{"formula": "dissociation of adsorbed SiBr3CH3 into adsorbed SiBr3 and CH3 on the Si-terminated NbSi2(10-12) surface", "xc": "r²SCAN+rVV10//rev-vdW-DF2", "remark": "not checked against measurements", "reaction energy E_rxn, non-interacting separate adsorbates [eV]": -0.78}
{"formula": "clean TiN(100)", "case": "reaction [C4H9S]* + TiCl4 → Cl* + [C4H9S]TiCl3 at a full inhibitor layer of butanethiol (bound by BuSH → C4H9S* + ½ H2; 5.6 per nm²), less one molecule per cell,, surface cell area 1.78 nm²", "xc": "rev-vdW-DF2//r²SCAN+rVV10", "remark": "not checked against measurements; the reference layer relaxed to a lower form", "ΔE_rxn (separated reactants → separated products) [eV]": 0.51}
{"formula": "Cl-terminated Si(111) with one Cl per top-layer Si atom", "case": "etch step (*Si)2SiCl2 + Cl(g) → (*Si)SiCl3 + *Si• (Cl• breaking the Si-Si back bond; once the site has reacted with 1 Cl2), 1.15 nm² supercell", "xc": "RPBE//r²SCAN+rVV10", "remark": "not checked against measurements; an adsorbed atom starts beneath the surface; includes the strain of a crowded layer; its electronic state is in doubt; other bonds change too; without the halogen atom's spin-orbit coupling", "reaction energy ΔE_r from the isolated reactants to the product [eV]": -2.89}
{"formula": "the reaction TiH(N(CH3)2)2Cl* + H* → Ti(N(CH3)2)2Cl* + H2* on Al-terminated Al3Ti(110)", "xc": "optB88-vdW//rev-vdW-DF2", "remark": "this method puts whole depositions too far uphill", "reaction energy E_rxn, non-interacting separate adsorbates [eV]": 0.51}
{"formula": "reaction cyclo[CH(SiCl)CHCHCHCH]* → cyclo[CH(Si)CHCHCHCH]* + Cl* on Si/Ti-terminated C54-TiSi2(131) (axes a < b < c)", "xc": "rev-vdW-DF2", "remark": "not checked against measurements", "reaction energy E_rxn, non-interacting separate adsorbates [eV]": -0.89}
{"formula": "the reaction Mo(acac)* + O* → Mo* + CH3C(O)2CHC(CH3)O* on Mo(110)", "case": "acac: acetylacetonate", "xc": "r²SCAN+rVV10//rev-vdW-DF2", "remark": "this method puts whole depositions too far uphill", "reaction energy E_rxn, non-interacting separate adsorbates [eV]": 1.12}
{"formula": "reaction cyclo[CCHCHCHCH]* → cyclo[CCHCCHCH]* + H* on N-terminated ε-TaN(10-11)", "xc": "r²SCAN+rVV10//rev-vdW-DF2", "remark": "not checked against measurements", "reaction energy E_rxn, non-interacting separate adsorbates [eV]": 0.23}
{"formula": "reaction Rh(EtCp)(cod)* + O* → Rh(cod)* + cyclo[C(CH2CH3)(O)CHCHCHCH]* on Rh(111)", "case": "cod: 1,5-cyclooctadiene", "xc": "rev-vdW-DF2", "remark": "this method puts whole depositions too far uphill", "reaction energy E_rxn, non-interacting separate adsorbates [eV]": -1.09}
{"formula": "the reaction CHCHCCHO* + O* → CHCHCCO* + OH* on Ru(10-15)", "xc": "optB88-vdW//rev-vdW-DF2", "remark": "not checked against measurements", "reaction energy E_rxn, non-interacting separate adsorbates [eV]": 0.39}
{"formula": "bare W(110) slab", "case": "reaction MoCl5 → MoCl4* + Cl* at a full inhibitor layer of C6H6 (bound by C6H6 → C6H5* + ½ H2; 2.7 per nm²), surface cell area 1.48 nm²", "xc": "rev-vdW-DF2//r²SCAN+rVV10", "remark": "not checked against measurements; the inhibitors move aside, over an unknown barrier", "adsorbed-product state energy with respect to the isolated reactants [eV]": -1.86}
{"formula": "loss of one F atom from adsorbed WOF to the surface, forming WO* and F*, on Si-terminated WSi2(112) in the tetragonal phase", "xc": "optB88-vdW//rev-vdW-DF2", "remark": "this method puts whole depositions too far uphill", "reaction energy E_rxn, non-interacting separate adsorbates [eV]": -0.35}
{"formula": "bond cleavage in Mo(NH3)(CO)* yielding Mo(NH2)(CO)* and H* on the Mo/N-terminated (001) facet of β-phase Mo2N", "xc": "RPBE//rev-vdW-DF2", "remark": "this method puts whole depositions too far uphill", "reaction energy E_rxn, non-interacting separate adsorbates [eV]": -0.45}
{"formula": "reaction RuF5* + H* → RuF4* + HF* on Al-terminated RuAl(100)", "xc": "RPBE//rev-vdW-DF2", "remark": "this method puts whole depositions too far uphill", "reaction energy E_rxn, non-interacting separate adsorbates [eV]": 0.05}
{"formula": "the reaction SiH3N(C(CH3)(NCH3))(CH3)* → Me-amd* + SiH3* on Sc/Si-terminated ScSi(010) (axes c < a < b)", "case": "Me-amd: N,N'-dimethylacetamidinate", "xc": "r²SCAN+rVV10//rev-vdW-DF2", "remark": "not checked against measurements; the program warned about an electronic state", "reaction energy E_rxn, non-interacting separate adsorbates [eV]": -0.91}
{"formula": "reaction HiPr-amd* → iPr-amd* + H* on Al-terminated θ-CuAl2(001)", "case": "HiPr-amd: N,N'-diisopropylacetamidine, iPr-amd: N,N'-diisopropylacetamidinate", "xc": "RPBE//rev-vdW-DF2", "remark": "not checked against measurements", "reaction energy E_rxn, non-interacting separate adsorbates [eV]": -0.58}
{"formula": "amorphous SiO2 surface with an OH density of 4.1 nm⁻²", "case": "reaction O-H* + WCl5 → O-WCl4* + HCl at a full inhibitor layer of (dimethylamino)trimethylsilane (bound by SiMe3(NMe2) + H* → SiC3H9* + C2H7N; 2.8 per nm²), less one molecule per cell,, surface cell area 1.45 nm²", "xc": "r²SCAN+rVV10", "remark": "not checked against measurements; one patch of a glass that a learned potential made; the slab has a lower form", "adsorbed-product state energy with respect to the isolated reactants [eV]": -0.55, "ΔE_rxn (separated reactants → separated products) [eV]": 0.04}